Computed values

compound, symmetry, functional, result
Mn2Co5Ga3, "R-3m, rhombohedral", r²SCAN, K_0 180 GPa
ordered TiTa0.5Nb0.5C2, "P2/m, monoclinic", r²SCAN, mean Bader atomic volume of titanium 7.9 Å^3; mean Bader atomic volume of tantalum 10.6 Å^3; mean Bader atomic volume of niobium 10.6 Å^3; mean Bader atomic volume of carbon 12.1 Å^3
ZnAu2SnTe4, "I-42m, tetragonal", r²SCAN+rVV10, crystal density 7.28 g/cm3
SrPd2InSi, "P4/nmm, tetragonal", r²SCAN, real part ε_1 of the complex permittivity for 633 nm light -13; absorptive part ε_2 of the complex permittivity for 633 nm light 9.9
Y4RhGa12, "Im-3m, cubic", r²SCAN, 450 nm reflectance 60 %; 550 nm reflectance 56 %; 633 nm reflectance 60 %; 650 nm reflectance 61 %
NbPdAl2, "P4/mmm, tetragonal", r²SCAN, reflectance trough wavelength 520 nm; reflectivity at the dip wavelength 48 %
FrIn(SeO4)2, "P-3, trigonal", r²SCAN, DOS effective mass m_d* of the conduction band 0.58 m₀; electron effective density of states (Nc) at room temperature 1.1e+19 per cm³; energy difference between the first and second conduction bands 1.53 eV; hole effective mass m_p* 4.8 m₀; m_h* (DOS) 8.3 m₀; effective density of states at the valence band edge at room temperature 6e+20 per cm³
BaRhTaO6, "P312, trigonal", r²SCAN, B/G 2.79; longitudinal speed of sound 4.76 km s⁻¹; S-wave velocity V_S 2.34 km s⁻¹; v_m 2.63 km s⁻¹; Θ_D 315 K; lower limit of lattice thermal conductivity 0.85 W m-1 K-1